Simulation summary

* infinite-layer SrCuO2: PBEsol+DMFT largest lasting moment of a d shell in the paramagnet 0.162 μB, largest instantaneous moment of a d shell 0.749 μB
* indium chromium gallium fluoride InCrGaF6 (space group C2), neutral In_i defect, 27-atom cell: PBEsol+DMFT largest lasting moment of a d shell in the paramagnet 3.941 μB, largest instantaneous moment of a d shell 3.968 μB
* Co-Cu-Al compound Co2CuAl2 (space group I4/mmm), neutral Co_Al defect, 25-atom cell: PBEsol+DMFT largest lasting moment of a d shell in the paramagnet 0.951 μB, largest instantaneous moment of a d shell 1.609 μB
* Fe-Al-Sn compound Fe6AlSn (space group P4/mmm), neutral Vac_Fe defect (next to 8 Fe), 32-atom cell: PBEsol+DMFT largest lasting moment of a d shell in the paramagnet 2.388 μB, largest instantaneous moment of a d shell 2.641 μB
* 1T-VSe2, Sc_V defect, 1 in 9: PBEsol+DMFT largest lasting moment of a d shell in the paramagnet 0.678 μB, largest instantaneous moment of a d shell 1.956 μB
* Mn-Co compound MnCo4 (space group I4/m), (110) surface plane, 7.7 Å film: PBEsol+DMFT largest lasting moment of a d shell in the paramagnet 3.451 μB, largest instantaneous moment of a d shell 3.634 μB
* Mn3C2 (space group R-3c), (0001) surface, 4.4 Å film: PBEsol+DMFT largest lasting moment of a d shell in the paramagnet 2.216 μB, largest instantaneous moment of a d shell 2.774 μB
* tantalum niobium germanide TaNb2Ge6 (space group C222), (001) surface plane, 6.7 Å film: PBEsol+DMFT largest lasting moment of a d shell in the paramagnet 0.232 μB, largest instantaneous moment of a d shell 1.766 μB, mass enhancement of the quasiparticles 1.079
* Cr-Ir compound Cr5Ir (space group P4/mmm), (110) surface plane, 6.0 Å film: PBEsol+DMFT largest lasting moment of a d shell in the paramagnet 1.246 μB, largest instantaneous moment of a d shell 2.474 μB, mass enhancement of the quasiparticles 1.666
* Ti-Mn-Ru-Sn compound TiMnRuSn (space group F-43m): PBEsol+DMFT largest lasting moment of a d shell in the paramagnet 1.264 μB, largest instantaneous moment of a d shell 2.263 μB, mass enhancement of the quasiparticles 2.026
* chromium phosphide CrP2 (space group C2/m), (100) surface plane, 14.1 Å film: PBEsol+DMFT largest lasting moment of a d shell in the paramagnet 0.370 μB, largest instantaneous moment of a d shell 1.955 μB, mass enhancement of the quasiparticles 1.229
* V4SiSb2 (space group I4/mcm), (101) surface plane, 4.2 Å film: PBEsol+DMFT largest lasting moment of a d shell in the paramagnet 0.647 μB, largest instantaneous moment of a d shell 2.028 μB, mass enhancement of the quasiparticles 1.418
* Fe2Zr2CSi2 (space group C2/m), (100) surface plane, 4.0 Å film: PBEsol+DMFT largest lasting moment of a d shell in the paramagnet 1.044 μB, largest instantaneous moment of a d shell 1.999 μB, mass enhancement of the quasiparticles 1.928
* β-Cr2N (space group P-31m), As_N defect (site 1 of 2), 16.7% As: PBEsol+DMFT largest lasting moment of a d shell in the paramagnet 0.620 μB, largest instantaneous moment of a d shell 2.134 μB
* ZrCo2Ni4 (space group I4/mmm): PBEsol+DMFT largest lasting moment of a d shell in the paramagnet 0.671 μB, largest instantaneous moment of a d shell 1.572 μB, mass enhancement of the quasiparticles 1.892
* Fe2Ge (space group P-62m): PBEsol+DMFT largest lasting moment of a d shell in the paramagnet 1.936 μB, largest instantaneous moment of a d shell 2.369 μB, mass enhancement of the quasiparticles 4.064
* FeIr4Rh3 (space group C2/m): PBEsol+DMFT largest lasting moment of a d shell in the paramagnet 2.354 μB, largest instantaneous moment of a d shell 2.703 μB
* zirconium iron phosphide ZrFe4P2 (space group P4_2/mnm), O_P defect, 1 in 8: PBEsol+DMFT largest lasting moment of a d shell in the paramagnet 0.672 μB, largest instantaneous moment of a d shell 1.915 μB
* Mn-Pd compound MnPd10 (space group C2/m): PBEsol+DMFT largest lasting moment of a d shell in the paramagnet 4.115 μB, largest instantaneous moment of a d shell 4.191 μB
* CrIrGa2 (space group Fm-3m), Ru substituting for Ir, 1 in 8: PBEsol+DMFT largest lasting moment of a d shell in the paramagnet 3.104 μB, largest instantaneous moment of a d shell 3.413 μB
* scandium iron silicide Sc2Fe3Si (space group P6_3/mmc): PBEsol+DMFT largest lasting moment of a d shell in the paramagnet 1.132 μB, largest instantaneous moment of a d shell 2.057 μB
* magnesium nickel silicide MgNiSi3 (space group I4mm), neutral Vac_Si defect (5-fold site), 25-atom cell: PBEsol+DMFT largest lasting moment of a d shell in the paramagnet 0.020 μB, largest instantaneous moment of a d shell 0.930 μB
* CaNbIr2Zn (space group F222): PBEsol+DMFT largest lasting moment of a d shell in the paramagnet 0.096 μB, largest instantaneous moment of a d shell 1.735 μB, mass enhancement of the quasiparticles 1.049
* RbNiInCl6 (space group P312), neutral In interstitial, 27-atom cell: PBEsol+DMFT largest lasting moment of a d shell in the paramagnet 1.906 μB, largest instantaneous moment of a d shell 1.934 μB
* A15 V3Al, Hg_Al defect, 1 in 8: PBEsol+DMFT largest lasting moment of a d shell in the paramagnet 0.467 μB, largest instantaneous moment of a d shell 1.966 μB
* manganese tungsten oxide MnWO4 (space group Cmcm), neutral Mn_i defect, 36-atom cell: PBEsol+DMFT (remark: not the ground state) largest lasting moment of a d shell in the paramagnet 4.838 μB, largest instantaneous moment of a d shell 4.855 μB
* Cu2Cr3TaS8 (space group R-3m), Ni substituting for Cr, 1 in 6: PBEsol+DMFT (remark: not the ground state) largest lasting moment of a d shell in the paramagnet 3.105 μB, largest instantaneous moment of a d shell 3.336 μB
* Mn-Co-Ga compound Mn2CoGa (space group F-43m), Bi_Ga defect, 1 in 8: PBEsol+DMFT largest lasting moment of a d shell in the paramagnet 3.389 μB, largest instantaneous moment of a d shell 3.582 μB
* barium cobalt germanide Ba2Co5Ge4 (space group C2/m): PBEsol+DMFT largest lasting moment of a d shell in the paramagnet 0.656 μB, largest instantaneous moment of a d shell 1.521 μB, mass enhancement of the quasiparticles 1.635
* cubic Zr3N4, Co_Zr defect, 1 in 12: PBEsol+DMFT largest lasting moment of a d shell in the paramagnet 0.623 μB, largest instantaneous moment of a d shell 1.501 μB
* NiTeS2 (space group R-3m): PBEsol+DMFT largest lasting moment of a d shell in the paramagnet 0.347 μB, largest instantaneous moment of a d shell 1.150 μB, mass enhancement of the quasiparticles 1.377
* V-Cr-Co compound VCr2Co5 (space group I4/mmm): PBEsol+DMFT largest lasting moment of a d shell in the paramagnet 0.496 μB, largest instantaneous moment of a d shell 2.072 μB, mass enhancement of the quasiparticles 1.499